Computed values

With PBEsol, we obtain for a (010)-oriented ordered MgGe₀.₅Si₀.₅O₃ surface [P2₁/c] (film thickness 5.0 Å) an EA of 3.39 eV. Calculations on a neutral N vacancy in MoN [P63/mmc] (32-atom cell) with MS2 yield an electronic density of states near the Fermi level (within about 0.4 eV) of 0.405 states/eV per atom. Calculations on CdI2-type SiS₂ with r2SCAN+rVV10 yield a unit-cell edge length a of 3.280 angstrom and a c-axis length of 5.877 angstrom. With PBEsol, we obtain for spinel Mg₂GeO₄ a formation energy per atom of -2.42 eV per atom. With HSE06, we obtain for In_Cd in ordered Cd₀.₅Hg₀.₅S [I-42d] (substituted fraction x = 1/8) (remark: doubtful: it includes the strain energy of another functional's geometry) a substitution energy E_sub of 0.64 eV. With LAK, we obtain for a (101)-oriented Na₂PdH₄ surface [I4/mmm] (film thickness 12.3 Å) (remark: doubtful: it includes the strain energy of another functional's geometry) a γ_surf of 0.23 J/m^2. Calculations on a (001) surface slab of Sc₃GeS₂ (~11 Å slab cut parallel to the {110} planes of the cubic parent structure) with HSE12s yield an electronic density of states near the Fermi level (within about 0.2 eV) of 0.360 states/eV per atom. Calculations on NaBa₂Ta₃O₉ [P-3m1] with r2SCAN+rVV10 yield an electronic density of states near the Fermi level (within about 0.4 eV) of 0.194 states/eV per atom. With optB88-vdW, we obtain for the (100) surface of SrMn2C2 [I4/mmm] (7.1 Å film) (remark: doubtful) a work function Φ of 3.49 eV. Calculations on a (001)-oriented Mg₄Co surface [C2/c] (film thickness 11.7 Å) with rMS-RPBEl (remark: doubtful: it includes the strain energy of another functional's geometry) yield a γ_surf of 0.89 J/m^2. Calculations on Co₈CuIrAl₁₀ [P2/m] with r2SCAN yield an average distance d_avg from Cu to the 8 nearest atoms of 2.483 angstrom and an average distance d_avg from Ir to the 8 nearest atoms of 2.518 angstrom. Calculations on ordered Sr₀.₅Ca₀.₅ZnSi [P-3m1] with LDA yield an electronic density of states near the Fermi level (within about 0.4 eV) of 0.293 states/eV per atom. Calculations on a neutral Cu-on-Si antisite in BaCuSi [P213] (24-atom cell) with r2SCAN yield an average outward breathing displacement of the defect's nearest neighbours of 0.141 angstrom and a maximum host-atom displacement Δr_max of 0.144 angstrom. Calculations on MgNbPd₆ [P4/mmm] with PBEsol yield an electronic density of states near the Fermi level (within about 0.4 eV) of 0.543 states/eV per atom. With PBEsol, we obtain for Sn substituting for Ge in BaInAuGe2 [I4mm] (1 in 10) a substitution energy E_sub of -0.10 eV. Calculations on neutral V_Hf in Hf₂NiAl₃ [R-3m] (vs. pure elements, 24 atoms/cell) with PET-OMat-S (machine-learned potential) yield a formation energy E_f of 2.52 eV. Calculations on PtPdNi2Ge4 [Pm] with LDA (remark: doubtful: it includes the strain energy of another functional's geometry) yield a formation energy per atom of -0.43 eV per atom. With PBEsol, we obtain for neutral Au_Bi in AuBi₂Te [R-3m] (vs. pure elements, 28 atoms/cell) (remark: doubtful: it relaxed to a cell whose proportions differ from the given one's by over 8%) a formation energy E_f of 0.35 eV. With SevenNet-0 (machine-learned potential), we obtain for a (110)-oriented Ti₄TaFe₅ surface [P4/mmm] (film thickness 8.3 Å) a γ_surf of 1.97 J/m^2. With PBEsol, we obtain for a (010)-oriented La₆NO₅ surface [C2/m] (film thickness 10.9 Å) an electronic density of states near the Fermi level (within about 0.2 eV) of 0.612 states/eV per atom. With r2SCAN, we obtain for neutral Ta_Nb in TaNb₄Ge₃ [C2/c] (vs. pure elements, 32 atoms/cell) a formation energy E_f of 0.26 eV. Calculations on Sn5Ge3O8 [Pmm2] with r2SCAN+rVV10 yield a harmonic average of the effective mass of holes over crystal directions of 1.208 m0. Calculations on V substituting for Nb in NbOI3 [C2] (1 in 6) with PBEsol (remark: doubtful: it includes the strain energy of another functional's geometry) yield a substitution energy E_sub of 0.96 eV. Calculations on a (100)-oriented Fe₈Al₂Si surface [C2/m] (film thickness 15.0 Å) with PBEsol yield a magnetization M of 1.31 Bohr magnetons per atom.